DFT results

According to r2SCAN meta-GGA, the (101) facet of Sn2O(SO4) in P-42_1c, #114 has a surface energy of 0.32 J/m2.
According to r2SCAN meta-GGA, CoNiSi in Pnma, #62 has a formation energy of -0.42 eV/atom.
At the r2SCAN meta-GGA level, K8Sr8PbSn7HCl38F in P1, #1 shows an energy above competing phases of 33 meV/atom.
According to r2SCAN meta-GGA, BaNiO3 in P63/mmc has a calculated band gap of 0.15 eV.
According to a search for hops corrected in HSE06 (with a learned potential, which alone relaxed some or all structures), Ba4O(O2)3 in P4mm (ion: Cu, by: interstitial, directions: 1) has a migration barrier for interstitial Cu along the easiest path, by HSE06 of 1.00 eV.
At the r2SCAN meta-GGA level, YGeTe3 in C2/m shows a formation energy of -0.89 eV/atom.
At the r2SCAN+U+rVV10 level, W3Sb2O12 in R32, #155 shows a calculated band gap of 3.46 eV.
At the r2SCANh level, Ga2Ge2O7 in C2/m, #12 shows a calculated least direct gap of 4.47 eV, a calculated band gap with spin-orbit coupling of 4.35 eV, a density of 5.38 g/cm³ and an energy above competing phases of 83 meV/atom.
According to r2SCAN meta-GGA, a neutral vacancy on the O sublattice in BiSc(BO3)2 in R-3, #148 (μ_O at the O-rich limit) has a formation energy of 5.99 eV.
At the r2SCAN meta-GGA level, CuCrTi2S6 in P312, #149 shows a volume of 17.7 Å³/atom.
At the r2SCAN+U level, Mn8Sb16O33 in P1 (remark: the magnetic order is undecided) shows a net magnetic moment of 0.32 μB/atom.
According to HSE06 hybrid DFT, AgVOF4 in P2_1/c, #14 has a calculated band gap of 3.29 eV.
At the r2SCAN meta-GGA level, Ni2PtGa in I-4m2 shows a density of 12.67 g/cm³, an energy above competing phases of 30 meV/atom, a cohesive energy of 4.82 eV/atom and a states at Fermi level of 1.18 per eV per atom.
At the r2SCAN meta-GGA level, Lu3Hf2N5 in R-3m, #166 shows a density of 12.69 g/cm³, an energy above competing phases of 4 meV/atom, a cohesive energy of 7.01 eV/atom and a states at Fermi level of 0.18 per eV per atom.
According to HSE06 hybrid DFT, Ca3Cu12SnO16 in C2/m, #12 has a density of 6.01 g/cm³ and an energy above competing phases of 113 meV/atom.
According to r2SCAN+rVV10, the (100) surface of Sr3GeO in Pnma has an ionization energy of 1.95 eV.